Calculated properties

formula	symmetry	system	theory	remark	result
pseudomorphic Al0.25Ga0.75N on GaN(0001)	-	N atom (bonded to 4 Ga at 1.91 to 1.97 Å; 2.6 Å from the defect's centre; 1.6 Å into the GaN from the interface at the Ga face (0001) of GaN) at an N vacancy with added F (charge 0; 2.2 Å into the GaN from the interface at the Ga face (0001) of GaN) in a stack	HSE06 ΔSCF	atoms' shifts narrowly missed their lab check; one small model of the interface; the alloy is an ordered stand-in	N 1s core-level shift (CLS) from the mean binding energy inside the GaN in the absence of the defect 0.06 eV
diamond-cubic germanium	Fd-3m	substitutional bismuth adjacent to substitutional nitrogen (BiGe–NGe), at the measured lattice, charge 0, atom: N with 3 Ge at 1.95 to 1.96 Å, part of the defect	r²SCAN ΔSCF	such values missed their lab check; one k-point can split like atoms by about 0.3 eV	N 1s BE shift referenced to the nitrogen-on-germanium defect with charge -1 0.28 eV; initial-state contribution to the N 1s core-level shift relative to substitutional N on the Ge site in charge state -1 0.28 eV; final-state component of the N 1s CLS (vs. N_Ge with q = -1) 0.00 eV
β-Si3N4(0001) surface with 6.0 OH and 6.0 NH groups per nm²	-	N atom (in C12H33HfN4; bonded to 2 C and Hf; one of 3 alike) of reacted Hf(NEtMe)4 (turned into C12H33HfN4 (with H from the slab, on O)), coverage 0.67 per nm²	PBEsol ΔSCF on r²SCAN+rVV10 geometries	not checked against measurements; the surface is metastable, as it has a lower form; other products may be lower	N 1s CLS (reference: N bound to 2 C and 1 Hf in gas-phase TEMAHf) 0.36 eV
chlorinated α-Al2O3(0001), with 5.1 terminal Cl and 5.1 bridging OH per nm²	-	N atom (in C9H24HfN3; bonded to 2 C and Hf, and to Al of the surface; one of 2 alike) of the adsorbed product of the step O-H* + Hf(NEtMe)4 → O-Hf(NEtMe)3* + HNEtMe, coverage 0.73 per nm²	PBEsol ΔSCF on r²SCAN+rVV10 geometries	not checked against measurements; the product may have lower forms	N 1s CLS (reference: N bound to 2 C and 1 Hf in gas-phase TEMAHf) 2.37 eV
adsorbate-free Al(111)	-	N atom (in NH; bonded to H, and to 3 Al of the surface) of the adsorbed product of the step NH2* → NH* + H* (earlier: NH2 is adsorbed alone), coverage 0.91 per nm²	r²SCAN ΔSCF on r²SCAN+rVV10 geometries	not checked against measurements; the product may have lower forms	work-function-corrected N 1s binding energy shift vs. N with 3 bonded H neighbours in NH3 vapour (Φ of the adsorbate-free surface added) -3.97 eV; initial-state N 1s binding energy shift (vs. N bound to 3 H in gaseous NH3, work function of the adsorbate-free surface added) 0.70 eV; final-state (FS) term of the N 1s CLS (ref. N bound to 3 H in NH3 gas, adsorbate-free surface WF added) -4.67 eV
hexagonal gallium mononitride	-	lead substituting for gallium (PbGa), charge +1, atom: N with 3 Ga at 1.96 Å and 1 Pb at 2.14 Å, 2.1 Å from the defect	PBEsol ΔSCF on r²SCAN geometries	such values missed their lab check	N 1s XPS chemical shift relative to the defect-free host 0.59 eV
α-cristobalite SiO2(101) with 4.9 single silanols per nm²	-	N atom (in C4H13MoN2O; bonded to 2 C and Mo; one of 2 alike) of the adsorbed product of the step O-Mo(NMe2)3* + H2O → O-Mo(NMe2)2(OH)* + HNMe2 (earlier: Mo(NMe2)4 binds at O-H and loses NMe2 as HNMe2), coverage 0.61 per nm²	HSE06 ΔSCF on r²SCAN+rVV10 geometries	not checked against measurements; not fully relaxed in its magnetic state; the product may have lower forms	core-level N 1s binding-energy shift relative to N bonded to 2 C and Mo in gaseous Mo(NMe2)4 0.74 eV
dimerized Si(100) (2×1) with a monolayer of F, one on each dimer atom	-	N atom (in C2H6N; bonded to 2 C, and to Si of the surface) of reacted Sn(NMe2)4 (split into C6H18FN3Sn (with F from the slab, with no bond to the surface) and C2H6N (on Si)), coverage 0.85 per nm²	PBEsol ΔSCF on r²SCAN+rVV10 geometries	not checked against measurements; other products may be lower	N 1s core-level shift relative to N bonded to 2 C and Sn in gas-phase Sn(NMe2)4 0.58 eV
hydroxylated monoclinic ZrO2(001), with 7.5 bridging OH per nm²	-	N atom (in C6H18HfN3; bonded to 2 C and Hf; one of 2 alike) of the adsorbed product of the step O-H* + Hf(NMe2)4 → O-Hf(NMe2)3* + HNMe2, coverage 0.93 per nm²	HSE06 ΔSCF on r²SCAN+rVV10 geometries	not checked against measurements; the product may have lower forms	N 1s ΔBE (ref.: N bound to 2 C and 1 Hf in gaseous Hf[N(CH3)2]4) -0.67 eV
h-BN	P63/mmc	Be on B's site next to C on B's site, at the measured lattice, charge 0, atom: N with 1 C at 1.33 Å, 1 B at 1.46 Å and 1 Be at 1.59 Å, 1.3 Å from the defect	HSE06 ΔSCF on r²SCAN geometries	such values missed their lab check	N 1s XPS chemical shift relative to the defect-free host 0.41 eV
bare cubic TaN(100), distorted	-	N atom (bonded to 2 C and Si) of intact adsorbed SiH(NMe2)3, coverage 0.65 per nm²	PBEsol ΔSCF on r²SCAN+rVV10 geometries	not checked against measurements; the thin slab distorts; the surface is metastable, as it has a lower form; the slab is probably too thin, so it may be 0.4 eV off; the hole is probably overscreened in this small cell	EB(N 1s) + Φ(adsorbate-free surface) − EB(N 1s, N bonded to 2 C and Si in gas-phase SiH(NMe2)3) -1.02 eV
Ru(0001) slab with an ordered (2×2) overlayer of O adatoms in threefold hcp positions (¼ monolayer)	-	N atom (bonded to C and Mo, and to 2 Ru of the surface) of intact adsorbed Mo(NtBu)2(NMe2)2, coverage 0.57 per nm²	r²SCAN ΔSCF on r²SCAN+rVV10 geometries	not checked against measurements	core-level N 1s binding-energy shift (relative to N bonded to C and Mo in gaseous Mo(NtBu)2(NMe2)2, after adding the adsorbate-free surface's work function) 0.56 eV; initial-state part of the N 1s shift (relative to N bonded to C and Mo in gaseous Mo(NtBu)2(NMe2)2, after adding the adsorbate-free surface's work function) 2.95 eV; final-state (screening) part of the N 1s shift (relative to N bonded to C and Mo in gaseous Mo(NtBu)2(NMe2)2, after adding the adsorbate-free surface's work function) -2.39 eV